| formula | symmetry | case | theory | remark | result |
|---|---|---|---|---|---|
| amorphous In-Ga-Zn-O (In:Ga:Zn = 2:2:1) | - | O atom (bonded to 1 In, 2 Ga and 1 Zn; 3.41 Å from the defect) at interstitial H (charge -1; as a hydroxyl; nearest metals Zn at 2.5 Å, In at 2.6 Å, In at 2.6 Å, Zn at 2.9 Å and Ga at 3.0 Å) | HSE06 on r2SCAN geometries | such values missed their lab check; a learned potential made the glass; metals trap two of the electrons, and in HSE06 such forms are almost never as stable as charge +1; includes a lasting rearrangement of the glass | quadrupole coupling C_Q of ¹⁷O 4.57 MHz |
| SiClOH(ads) on Si-terminated WSi2(112), tetragonal phase | - | - | rev-vdW-DF2 | - | shortest bond from adsorbate Si to surface Si 2.29 Å; shortest bond from adsorbate Si to surface W 2.52 Å; O-H bond length within the adsorbate 0.97 Å; O-Si bond length within the adsorbate 1.66 Å; Si-Cl bond length within the adsorbate 2.11 Å |
| the aqueous cleavage of the Si-O bond of SiF3-OSi(CH3)3 (a cluster model of a silylated oxide or low-k film) by H3PO4 | - | 3 further explicit waters, etchant at 1 mol/L, associative path | ωB97M-V/C-PCM//B3LYP-D4 | this method missed its lab check | Gibbs energy barrier at 25 °C (largest rise from the reactants or any minimum reached first) 61.3 kJ/mol; log10 of the Eyring rate per bond in s⁻¹ (25 °C, 1 mol/L of etchant) 2.0 |
| the aqueous cleavage of the Si-N bond of Si(NH2)(OH)2-NHSiH3 (a cluster model of silicon nitride) by water (helped by H3PO4) | - | 3 further explicit waters, etchant at 1 mol/L, associative path | ωB97M-V/C-PCM//B3LYP-D4 | this method missed its lab check; the change with temperature is unreliable; probably overstates the barrier, as another protonated group would leave first; ωB97M-V's Si-N barriers are far below those from measured etch rates | log10 of the Eyring rate per bond in s⁻¹ (80 °C, 1 mol/L of etchant) 7.5; log10 of the Eyring rate per bond in s⁻¹ (160 °C, 1 mol/L of etchant) 7.6 |
| fluorite-type platinum dialuminide | - | r2SCAN structure | LAK | - | mean Fermi velocity 11.2 ×10⁵ m/s |
| aqueous cleavage of the Ga-N bond of Ga(OH)2(H2O)-NHGa(OH)2(H2O) (a cluster model of GaN) by oxalic acid | - | 3 further explicit waters, etchant at 1 mol/L, a path on which the metal first binds the new group | ωB97M-V/SMD//B3LYP-D4 | this method missed its lab check; the change with temperature is unreliable; rough, as its top isn't a saddle; the metal has fewer neighbors than in many solids, so may react far more easily than its film; the metal may hold too few waters; ωB97M-V's barriers on metals are below measured ones; forms with a further bridge, which can be much lower, were left out | Gibbs energy barrier at 80 °C (largest rise from the reactants or any minimum reached first) 59.4 kJ/mol; log10 of the Eyring rate per bond in s⁻¹ (80 °C, 1 mol/L of etchant) 4.1 |
| Ir(cyclo[CCHCHCHCH])(CH2CHCHCH2) adsorbed on Ir(211) | - | - | rev-vdW-DF2 | - | shortest bond from adsorbate Ir to surface Ir 2.58 Å; shortest bond from adsorbate C to surface Ir 2.13 Å; longest Ir-C bond length within the adsorbate 2.15 Å; longest C-C bond length within the adsorbate 1.51 Å |
| reaction Ru(dmbd)(CO)3(g) + 3 CH3OH(g) → Ru(s) + dmbd(g) + 3/2 CO2(g) + 3 HCHO(g) + 3/2 CH4(g) | - | dmbd: 2,3-dimethylbutadiene | optB88-vdW//rev-vdW-DF2 | this method missed its lab check, putting depositions too far uphill | electronic reaction energy 1.03 eV; reaction free energy with each gas at 1 bar (200 °C) -1.15 eV; reaction free energy with each gas at 1 bar (300 °C) -1.53 eV; reaction free energy with each gas at 1 bar (400 °C) -1.91 eV |
| Pca2_1 Hf0.5Zr0.5O2(111) ferroelectric capacitor with Cr(111) electrodes under short-circuit boundary conditions | - | 6 cation planes thick, ordered alloy, bcc Cr strained to fit the film, abrupt single-domain model, polarization counted from cubic fluorite | r2SCAN+rVV10 | not checked against measurements; the electrode is strained by up to 6.0% | out-of-plane zero-field polarization of the structure in the film's middle (counted from cubic fluorite) 37.9 μC/cm²; out-of-plane strain in the film's middle (relative to the bulk at the same in-plane lattice) -0.2 % |
| *AlH3Cl + *TaCl4 → *TaHCl4 + *AlH2Cl on Al-terminated Al3Ta(110) | - | - | optB88-vdW//rev-vdW-DF2 | this method puts whole depositions too far uphill; the program warned about an electronic state | reaction energy (each species adsorbed separately) 0.18 eV |
| bare Cu(111) | - | (cyclopentadienyl)tris(dimethylamido)hafnium adsorbed on a full inhibitor layer of trichloro(propyl)silane (bound by Si(nPr)Cl3 → SiC3H7Cl2* + Cl*; 2.0 per nm²), less one molecule per cell,, 1.48 nm² cell | rev-vdW-DF2//r2SCAN+rVV10 | not checked against measurements; the inhibitors move aside, over an unknown barrier | molecular adsorption energy (negative if bound) -1.30 eV |
| CF3COOH adsorbed on bare β-Mo2N(001) | - | coverage 0.69 per nm², intact | vdW-DF2 | the same calculation in r2SCAN+rVV10 missed its lab check; the surface is metastable, as it has a lower form | adsorption energy (negative if bound) -1.89 eV |
| SiO2/Si(111) | - | Si atom (bonded to 3 O at 1.62 to 1.63 Å and 1 Si at 2.38 Å; 1.3 Å from the defect's centre; 6.0 Å into the amorphous SiO2 from the interface) at an O vacancy (charge 0; 5.1 Å into the amorphous SiO2 from the interface) in a stack | DFT-HSE06 | one small model of the interface | intrinsic-atomic-orbital (IAO) charge of Si (ground state) 1.39 e |
| HfSiO4/Si(001) | - | O atom (bonded to 1 Si at 1.61 Å and 1 Hf at 1.98 Å with an angle of 148°; 5.4 Å into the amorphous HfSiO4 from the interface) in a stack | HSE06 ΔSCF | atoms' shifts narrowly missed their lab check; one small model of the interface | core-level O 1s binding-energy shift (relative to the mean line inside the amorphous HfSiO4) -0.59 eV |
| dissociation of adsorbed CHC into C2* and H* on Al-terminated Al3Ti(110) | - | - | rev-vdW-DF2 | - | C-H distance in the transition state (breaking bond) 1.83 Å; magnitude of the transition state's imaginary frequency (rigid slab) 737 cm-1; net Bader charge on the adsorbate in the transition state -3.02 e; zero-point correction to the forward barrier -0.15 eV |
| SiHI3* on the Si-terminated RhSi(011) surface (MnP structure type, axes b < a < c) | - | - | RPBE//rev-vdW-DF2 | the same calculation in rev-vdW-DF2 missed its lab check; some starts fell apart, so it may be short-lived | adsorption energy (negative if bound) 0.45 eV; formation energy (against HI(g), SiH4(g) and H2(g)) -1.36 eV |
| supported Fe_5 cluster on a graphene sheet | - | lowest heaped or upright form | r2SCAN+rVV10 | - | shortest Fe-Fe distance within the cluster 2.31 Å; shortest distance to a surface C atom 2.38 Å; net Bader charge on the cluster 0.82 e; net Hirshfeld spin moment on the cluster 16.6 μB; adhesion energy against the free cluster frozen in this shape (positive if bound) 1.29 eV |
| sinoite (disilicon dinitride oxide) | - | Sb_Si | DFT-HSE06 | a charge may not be stable; an unsure finite-size correction; the carriers may be the host's own; the host's gap may be too narrow; this method missed its lab check | transition level above valence band (-3/-5) 6.46 eV; transition level below conduction band (-3/-5) 0.13 eV |
| YPd2Ge | Pnma | r2SCAN structure, axes c < b < a | LAK + Boltzmann transport with a constant relaxation time | the same calculation in r2SCAN missed its lab check on Hall coefficients for a constant mean free path; so anisotropic that a polycrystal's value can lie far from the mean | ordinary weak-field Hall coefficient at 295 K (negative if electron-like) (field along a) -12.4 ×10⁻¹⁰ m³/C; ordinary weak-field Hall coefficient at 295 K (negative if electron-like) (field along b) 5.71 ×10⁻¹⁰ m³/C; ordinary weak-field Hall coefficient at 295 K (negative if electron-like) (field along c) -8.81 ×10⁻¹⁰ m³/C; ordinary weak-field Hall coefficient at 295 K (negative if electron-like) (averaged over directions) -5.18 ×10⁻¹⁰ m³/C |
| β-Si3N4 | P63/m | Ce on Si's site | DFT-r2SCAN | - | distance from the Ce atom to its nearest neighbour, N (charge +1) 2.14 Å; displacement of the Ce atom from the lattice site (charge +1) 2.10 Å; distance from the Ce atom to its nearest neighbour, N (charge 0) 2.11 Å; displacement of the Ce atom from the lattice site (charge 0) 0.19 Å; distance from the Ce atom to its nearest neighbour, N (charge -1) 2.17 Å; displacement of the Ce atom from the lattice site (charge -1) 0.18 Å |
| the gas-phase dissociation Ta(NEt2)3⁻ → Ta(NEt2)2 + NEt2⁻ | - | - | ωB97M-V//ωB97X-D3(BJ) | not checked against measurements; more diffuse functions might bind the anion more; the ion is at best metastable | dissociation energy at 0 K 2.83 eV |
| amorphous In-Ga-Zn oxide (In:Ga:Zn = 5:1:6) | - | 9 O atoms (those within 4 Å of the defect) at an O vacancy holding one H (charge +1; as H on metal; the missing O was bonded to 1 In, 1 Ga and 1 Zn; nearest metals Zn at 1.8 Å, Ga at 2.0 Å, In at 2.7 Å, Zn at 3.3 Å and Zn at 3.4 Å) | DFT-r2SCAN | not checked against measurements; a learned potential made the glass; without the cell's charged background, about 0.2 eV higher per unit of positive charge | mean initial-state O 1s binding-energy shift (relative to the same atoms without the defect) 0.00 eV |
| gas-phase ion-pair formation e⁻ + TiCl2(NMe2)2 → TiCl2(NMe2)⁺ + NMe2⁻ + e⁻ | - | - | ωB97M-V//ωB97X-D3(BJ) | not checked against measurements | thermochemical threshold energy at 0 K 10.28 eV |
| InGaZnO4 in a low-density amorphous state at 5.53 g/cm³ | - | O atom (bonded to 1 Ga and 2 Zn; to 1 Ga and 3 Zn without the defect; 3.55 Å from the defect) at interstitial H (charge +1; as a hydroxyl; nearest metals In at 2.5 Å, Zn at 2.6 Å, Zn at 2.8 Å, Ga at 2.9 Å and Zn at 3.2 Å) | LAK on r2SCAN geometries | such values missed their lab check; a learned potential made the glass; the sign means little, as η is near 1 | quadrupole coupling C_Q of ¹⁷O 2.85 MHz |
| Sc in place of one Si atom 0.3 Å below the Ni/Si-terminated NiSi(111) surface | - | axes b < a < c | r2SCAN+rVV10 on rescaled rev-vdW-DF2 geometries | the same calculation in rev-vdW-DF2 missed its lab check on pure metals | substitution energy (Sc taken from solid Sc, Si returned to solid Si) -1.16 eV; segregation energy (from the like site 4.9 Å deep, negative if this site is favored) -1.25 eV |
| amorphous In-Ga-O with In:Ga = 2:1 | - | O atom (bonded to 1 In and 2 Ga; 3.05 Å from the defect) at an O vacancy (charge +2; the missing O was bonded to 3 In and 1 Ga; nearest metals In at 2.1 Å, Ga at 2.1 Å, In at 2.4 Å, In at 2.7 Å and Ga at 3.1 Å) | LAK on r2SCAN geometries | such values missed their lab check; a learned potential made the glass | quadrupole coupling C_Q of ¹⁷O 3.69 MHz |
| c-indium sesquioxide | - | (N_O–Ge_In) defect complex, charge +1, spin 1/2, on the In site with 6 O at a mean 2.18 Å, about C1 symmetry, nucleus: N with 1 Ge at 1.96 Å and 3 In at 2.21 to 2.50 Å, part of the defect and with the most spin | r2SCAN on HSE06 geometries | this charge is never the stable one | quadrupole coupling eQVzz/h of ¹⁴N 4.58 MHz; net spin on the atom (in its Voronoi cell) 0.806 electrons |
| HfZrO4 | Pc | C on O's site next to Si on Hf's site, polar orthorhombic phase, Hf and Zr in alternate (001) planes, charge +4, at a 4-fold site of O, C1 symmetry, local vibrational mode: the 4th highest of 5 | DFT-r2SCAN | its lab check passed, but had no case like this | harmonic wavenumber 879 cm-1; harmonic wavenumber (¹³C in place of ¹²C at the defect's C) 876 cm-1; harmonic wavenumber (³⁰Si in place of ²⁸Si at the defect's Si) 872 cm-1 |
| unsupported 2-cation-layer (111) slab cleaved from ferroelectric o-HfO2 (Pca21) | - | polar axis c, with 1 × (F⁻ added on the positive face and O replaced by F on the negative face) per 45 Å² cell | r2SCAN+rVV10 | not checked against measurements | spacing between cation layers 1 and 2 (counted from the polarization's positive face) 2.934 Å |
| dissociation of adsorbed MoBr3 into MoBr2* and Br* on Si-terminated Mo3Si(110) | - | - | harmonic transition-state theory on rev-vdW-DF2 | this method missed its lab check on barriers | log10 of the forward rate constant in s⁻¹ (200 °C) 10.6; log10 of the forward rate constant in s⁻¹ (300 °C) 10.9; log10 of the forward rate constant in s⁻¹ (400 °C) 11.1; log10 of the backward rate constant in s⁻¹ (300 °C, per site at unit coverages) 10.9 |
| bare InP(110) | - | reaction SiMe3(NMe2) → SiMe3* + NMe2* (dissociative adsorption), 1.47 nm² cell | RPBE//r2SCAN+rVV10 | not checked against measurements | adsorption energy before reaction (negative if bound) 0.23 eV; reaction energy (from the separated reactants to the product) 0.76 eV |
| gaseous GaOCl⁻ | - | doublet, anion of: chlorooxogallium | ωB97X-D3(BJ) | - | Ga-O distance 1.716 Å; Ga-Cl distance 2.321 Å; Cl-Ga-O angle 125 degrees |